Computed values

Within RPBE-D3//r²SCAN+rVV10, SiMe3Cl adsorbed on chlorinated α-Al2O3(0001), with 5.1 terminal Cl and 5.1 bridging OH per nm² (0.73 intact molecules per nm²) (remark: not checked against measurements) is found to have an E$_{ads}$ (negative for stable adsorption) of -0.27 eV.
Within optB88-vdW//rev-vdW-DF2, adsorbed Ta(CH$_3$)$_3$Cl$_2$ on the Si-terminated (10$\bar{1}$2) surface of TaSi$_2$ at a preadsorbed Si coverage of 11.8 atoms nm⁻² (1.53 nm² of surface per periodic cell) (remark: the same calculation in rev-vdW-DF2 missed its lab check on clean surfaces) is found to have an adsorption energy (negative values indicate binding) of -0.88 eV and an E$_{ads}$ − E$_{ads}$(clean surface), positive if weaker of 0.21 eV.
Within r²SCAN+rVV10//rev-vdW-DF2, Mo((CH3)3CN)2(N(CH3)2)2 adsorbed on Mo(321) precovered with 3.0 N(CH3)2 per nm² (1.67 nm² of surface per periodic cell) (remark: the same calculation in rev-vdW-DF2 missed its lab check on clean surfaces; the program warned about an electronic state; an adsorbed state may be short-lived) is found to have an adsorption energy (negative values indicate binding) of -0.71 eV.
Within optB88-vdW//rev-vdW-DF2, SiH2I2 adsorbed on Si-terminated NbSi2(10-12) precovered with 5.2 I per nm² (1.53 nm² cell) (remark: the same calculation in rev-vdW-DF2 missed its lab check on clean surfaces; the surface itself rearranges) is found to have an adsorption energy (negative values indicate binding) of -0.83 eV.
Within ωB97M-V//r²SCAN+rVV10, AlMe2(OiPr) adsorbed on bare hexagonal La2O3(0001) (0.83 intact molecules per nm²) (remark: not checked against measurements; counts from the monomer, though the vapour can be largely dimers) is found to have an E$_{ads}$ (negative for stable adsorption) of -3.16 eV.
Within RPBE//rev-vdW-DF2, Ir(EtCp)(chd) adsorbed on Ir(211) precovered with 7.7 NH per nm² (1.82 nm² cell, chd: 1,3-cyclohexadiene) (remark: the same calculation in rev-vdW-DF2 missed its lab check on clean surfaces; an adsorbate's ring lies on the surface, and has nearly left its metal) is found to have an adsorption energy (negative values indicate binding) of 2.04 eV.
the C(CH$_2$CH$_3$)CH$_2$CH$_2$CH$_2$CH ring adsorbed on Rh(100) was studied in r²SCAN+rVV10//rev-vdW-DF2 (remark: the same calculation in rev-vdW-DF2 missed its lab check), where its adsorption energy (negative values indicate binding) equals -2.04 eV and its formation energy referenced to gas-phase CH$_4$ and H$_2$ equals 4.62 eV.
Within r²SCAN+rVV10//rev-vdW-DF2, Al(CH3)2Cl adsorbed on Al-terminated γ-TiAl(110) precovered with 17.5 Al per nm² (1.37 nm² of surface per periodic cell) (remark: the same calculation in rev-vdW-DF2 missed its lab check on clean surfaces; an adsorbed state may be short-lived; the slab's lower magnetic state isn't used) is found to have an adsorption energy (negative values indicate binding) of -1.17 eV and an E$_{ads}$ − E$_{ads}$(clean surface), positive if weaker of 0.31 eV.
Within HSE06-D3//r²SCAN+rVV10, RuO$_4$ adsorbed on the clean In$_{0.5}$Ga$_{0.5}$As(110) surface (0.69 intact molecules per nm²) (remark: the same calculation in r2SCAN+rVV10 missed its lab check; the alloy is an ordered stand-in; a bond of the surface opens) is found to have an E$_{ads}$ (negative for stable adsorption) of -3.49 eV.
Within ωB97M-V//r²SCAN+rVV10, Si2Cl6 adsorbed on hydroxylated wurtzite ZnO(0001), with 5.6 bridging OH per nm² (coverage 0.92 per nm², intact) (remark: not checked against measurements; the slab has an unscreened polarization field; at best metastable, as a reacted form is lower in r2SCAN+rVV10; a bond of the surface opens) is found to have an E$_{ads}$ (negative for stable adsorption) of -2.21 eV.
Within RPBE-D3//r²SCAN+rVV10, Ti(NMe2)4 adsorbed on fluorinated anatase TiO2(101), with 5.2 terminal F and 5.2 bridging F per nm² (0.86 intact molecules per nm²) (remark: not checked against measurements; the gap nearly closes, so it's sensitive to the cell and method) is found to have an E$_{ads}$ (negative for stable adsorption) of -1.50 eV.
Within RPBE//rev-vdW-DF2, Ti(N(CH3)2)4 adsorbed on Si-terminated C54-TiSi2(111) precovered with 13.2 H per nm² (1.82 nm² cell) (remark: the same calculation in rev-vdW-DF2 missed its lab check on clean surfaces; the surface itself rearranges; the layer rearranges into a lower form than its reference; the layer has a lower arrangement that the search missed; the search may have missed a lower arrangement of the layer; may include a further rebuilding of the surface) is found to have an adsorption energy (negative values indicate binding) of 0.27 eV.
Within rev-vdW-DF2, SiH2I2 adsorbed on Ru/Si-terminated CsCl-type RuSi(110) precovered with 16.5 Ru per nm² (0.97 nm² of surface per periodic cell) (remark: this method missed its lab check on clean surfaces; the program warned about an electronic state; an adsorbed state may be short-lived; it may split as it lands) is found to have an adsorption energy (negative values indicate binding) of -1.56 eV.
CH3CH2I adsorbed on Ru(0001) precovered with 1.9 (Cp) per nm² (1.59 nm² cell) was studied in RPBE//rev-vdW-DF2 (remark: the same calculation in rev-vdW-DF2 missed its lab check on clean surfaces), where its adsorption energy (negative values indicate binding) equals -0.10 eV.
MoH2Cp2 adsorbed on Si-terminated tetragonal MoSi2(112) precovered with 7.3 H per nm² (1.65 nm² of surface per periodic cell) was studied in r²SCAN+rVV10//rev-vdW-DF2 (remark: the same calculation in rev-vdW-DF2 missed its lab check on clean surfaces; the surface itself rearranges), where its adsorption energy (negative values indicate binding) equals -1.56 eV.
Within rev-vdW-DF2, F atom on the mixed Al/Rh-terminated RhAl(110) surface carrying 15.8 extra Al per nm² (1.01 nm² of surface per periodic cell) (remark: this method missed its lab check on clean surfaces; the surface itself rearranges) is found to have an adsorption energy (negative values indicate binding) of -5.67 eV and an E$_{ads}$ − E$_{ads}$(clean surface), positive if weaker of -0.95 eV.
Al(C$_2$H$_5$)$_3$ on Al/Ni-terminated NiAl(110) with preadsorbed acac (2.4 nm⁻²) (1.64 nm² cell, acac: acetylacetonate) was studied in rev-vdW-DF2 (remark: this method missed its lab check on clean surfaces), where its adsorption energy (negative values indicate binding) equals -0.70 eV.
Hf(NMe2)4 adsorbed on fluorinated rutile SnO2(110), with 4.7 terminal F and 4.7 bridging F per nm² (0.78 intact molecules per nm²) was studied in r²SCAN+rVV10 (remark: not checked against measurements; a lower structure may have been missed; depends on the slab's thickness; at best metastable, as a reacted form is lower in r2SCAN+rVV10), where its E$_{ads}$ (negative for stable adsorption) equals -2.82 eV.
Sc(N(CH3)2)3 adsorbed on Al/Sc-terminated Al3Sc(111) precovered with 6.9 CH3 per nm² (2.03 nm² cell) was studied in r²SCAN+rVV10//rev-vdW-DF2 (remark: the same calculation in rev-vdW-DF2 missed its lab check on clean surfaces), where its adsorption energy (negative values indicate binding) equals -1.30 eV.
Within r²SCAN+rVV10, atomic N adsorbed on bare Re(0001) (coverage 0.95 per nm²) (remark: this method missed its lab check) is found to have an E$_{ads}$ (negative for stable adsorption) of -6.49 eV and a ΔE$_{ads}$ relative to ½ N$_2$(g) of -1.69 eV.
SiF4 adsorbed on a free monolayer of WS2 (coverage 0.72 per nm², intact) was studied in ωB97M-V//r²SCAN+rVV10 (remark: not checked against measurements), where its E$_{ads}$ (negative for stable adsorption) equals -0.27 eV.
adsorbed atomic Cl on Si-terminated NiSi$_2$(111) precovered with 15.6 × 10¹⁴ Ni atoms/cm² (1.15 nm² of surface per periodic cell) was studied in rev-vdW-DF2 (remark: this method missed its lab check on clean surfaces), where its adsorption energy (negative values indicate binding) equals -3.23 eV and its E$_{ads}$ − E$_{ads}$(clean surface), positive if weaker equals 0.34 eV.
Within r²SCAN+rVV10//rev-vdW-DF2, SiH3CH3 adsorbed on Si-terminated tetragonal WSi2(112) precovered with 8.0 Cl per nm² (1.24 nm² cell) (remark: the same calculation in rev-vdW-DF2 missed its lab check on clean surfaces; the surface itself rearranges; the layer rearranges into a lower form than its reference; may include a further rebuilding of the surface) is found to have an adsorption energy (negative values indicate binding) of -0.27 eV and an E$_{ads}$ − E$_{ads}$(clean surface), positive if weaker of 0.05 eV.
Within r²SCAN+rVV10, adsorbed NO on hydroxylated bixbyite-type In$_2$O$_3$(111), 3.4 bridging OH/nm² (0.56 intact molecules per nm²) (remark: not checked against measurements) is found to have an E$_{ads}$ (negative for stable adsorption) of -0.42 eV.
CH$_3$ on Co/Si-terminated CoSi(100) with preadsorbed acac (2.6 nm⁻²) (1.56 nm² cell, acac: acetylacetonate) was studied in RPBE//rev-vdW-DF2 (remark: the same calculation in rev-vdW-DF2 missed its lab check on clean surfaces), where its adsorption energy (negative values indicate binding) equals -0.85 eV.
AlI$_3$ on Al-terminated Al$_3$Ta(110) with 8.6 preadsorbed CH$_3$O per nm² (1.4 nm² of surface per periodic cell) was studied in optB88-vdW//rev-vdW-DF2 (remark: the same calculation in rev-vdW-DF2 missed its lab check on clean surfaces; an adsorbed state may be short-lived; the layer has a lower arrangement that the search missed), where its adsorption energy (negative values indicate binding) equals -0.79 eV.
Within rev-vdW-DF2//r²SCAN+rVV10, CF2 adsorbed on α-cristobalite SiO2(101) with 4.9 Si-H per nm² (coverage 0.61 per nm², intact) (remark: not checked against measurements; at best metastable, as a reacted form is lower in r2SCAN+rVV10) is found to have an E$_{ads}$ (negative for stable adsorption) of -0.15 eV.
SiH2I2 adsorbed on Ni-terminated δ-Ni2Si(100) (axes b < a < c) precovered with 2.9 CH2CHCH2 per nm² (1.05 nm² cell) was studied in optB88-vdW//rev-vdW-DF2 (remark: the same calculation in rev-vdW-DF2 missed its lab check on clean surfaces; the layer rearranges into a higher form than its reference, and a lower one may exist; it may split as it lands), where its adsorption energy (negative values indicate binding) equals -1.38 eV.
HNMe2 adsorbed on Ge(111), with one Cl on each top Ge atom (0.80 intact molecules per nm²) was studied in r²SCAN+rVV10 (remark: not checked against measurements; the gap nearly closes, so it's sensitive to the cell and method), where its E$_{ads}$ (negative for stable adsorption) equals -0.26 eV.
Within rev-vdW-DF2, Al(C$_2$H$_5$)$_3$ adsorbed on (110)-oriented, Al/Co-terminated CoAl after prior adsorption of 4.4 C$_2$H$_5$ per nm² (0.91 nm² of surface per periodic cell) (remark: this method missed its lab check on clean surfaces; an adsorbed state may be short-lived; it may split as it lands) is found to have an adsorption energy (negative values indicate binding) of -0.70 eV.
Within HSE06-D3//r²SCAN+rVV10, SiMe3(NMe2) adsorbed on GaN(0001), with three F for every four top Ga atoms (0.95 intact molecules per nm²) (remark: not checked against measurements; the slab has an unscreened polarization field; a bond of the surface opens) is found to have an E$_{ads}$ (negative for stable adsorption) of -2.06 eV.
Within optB88-vdW//rev-vdW-DF2, SiCl$_2$ adsorbed on the Si-terminated Mo$_3$Si(110) surface pre-covered by 11.8 O nm⁻² (1.35 nm² of surface per periodic cell) (remark: the same calculation in rev-vdW-DF2 missed its lab check on clean surfaces; the surface itself rearranges; the layer rearranges into a higher form than its reference, and a lower one may exist; the layer has a lower arrangement that the search missed) is found to have an adsorption energy (negative values indicate binding) of -1.85 eV and an E$_{ads}$ − E$_{ads}$(clean surface), positive if weaker of 0.48 eV.